DFT results

Task: estimate the PBEsol result for a single platinum adatom on platinum (111) with a quarter-monolayer chlorine coverage (remark: not checked against measurements; the adatom is metastable, as it's lower once it enters or rearranges the surface; it may sink or react before it hops; the clean slab's structure differs between functionals; the added element's arrangement is assumed).
Answer: activation energy for adatom hopping along the easiest direction 0.724 eV

Task: estimate the PBEsol result for a single Ag adatom on the Cu(110) surface (remark: the same calculation in r2SCAN+rVV10 missed its lab check on barriers).
Answer: activation energy for adatom hopping along the easiest direction 0.297 eV, surface migration energy by the hopping mechanism, second easiest direction 1.075 eV and barrier for replacement of a surface-layer atom by the adatom (exchange process) 0.446 eV